At the r²SCAN level, a dilute Se solute in ZrNbC2 (R-3m) shows a solution energy of Se on the C site of 1.46 eV, a C-site substitutional solution enthalpy of Se at solute saturation of 3.00 eV and a change in supercell volume on replacing one carbon atom with selenium of 14.8 Å³.
At the r²SCAN level, Se as a dilute alloying solute in TiNb2C2 (#15) shows a solution energy of Se on the C site of 1.41 eV, a C-site substitutional solution enthalpy of Se at solute saturation of 3.47 eV and a change in supercell volume on replacing one carbon atom with selenium of 12.3 Å³.
At the r²SCAN level, a dilute Se solute in Ti2Mo2C3 (C2/m) shows a solution energy of Se on the C site of 2.21 eV, a C-site substitutional solution enthalpy of Se at solute saturation of 3.73 eV and a change in supercell volume on replacing one carbon atom with selenium of 14.5 Å³.
At the r²SCAN level, Se as a dilute alloying solute in Ti2V2C3 (#12) shows a solution energy of Se on the C site of 1.69 eV, a C-site substitutional solution enthalpy of Se at solute saturation of 3.75 eV and a change in supercell volume on replacing one carbon atom with selenium of 14.2 Å³.
At the r²SCAN level, Se as a dilute alloying solute in Ti2V3C4 (#12) shows a solution energy of Se on the C site of 2.11 eV, a C-site substitutional solution enthalpy of Se at solute saturation of 4.01 eV and a change in supercell volume on replacing one carbon atom with selenium of 14.1 Å³.
According to r²SCAN, Se as a dilute alloying solute in 211 MAX phase Zr2AlC has a solution energy of Se on the C site of -0.92 eV, a C-site substitutional solution enthalpy of Se at solute saturation of 2.21 eV and a change in supercell volume on replacing one carbon atom with selenium of 12.5 Å³.